Simulation summary

According to HSE06 ΔSCF on r2SCAN+rVV10 geometries, a surface O atom (bonded to Si, and to Hf of the adsorbate; accepting an H bond from O; 0.6 Å below the adsorbate-free surface's top heavy atom) beside the adsorbed product of the step O-H* + O-Hf(NEtMe)3* → (O)2Hf(NEtMe)2* + HNEtMe (earlier: Hf(NEtMe)4 binds at O-H and loses NEtMe as HNEtMe) on amorphous SiO2 with 4.1 OH per nm² (coverage 0.69 per nm²) (remark: its lab check passed, but had no case like this; one small patch, and a learned potential made the glass; the surface is metastable, as it has a lower form; the product may have lower forms) has a core-level O 1s binding energy (from the vacuum level of the adsorbate-free surface, calibrated to one measured line) of 537.14 eV and a core-level O 1s binding-energy shift (relative to the substrate's own line) of -1.03 eV.
According to HSE06 ΔSCF on r2SCAN+rVV10 geometries, a surface O atom (bonded to Hf, and to W of the adsorbate; 0.6 Å above the adsorbate-free surface's top heavy atom) beside reacted WF6 (split into F5W (on Hf and O) and F (on Hf)) on bare (-111) surface of monoclinic HfO2 (coverage 0.76 per nm²) (remark: its lab check passed, but had no case like this; other products may be lower) has a core-level O 1s binding energy (from the vacuum level of the adsorbate-free surface, calibrated to one measured line) of 536.08 eV and a core-level O 1s binding-energy shift (relative to the substrate's own line) of 0.59 eV.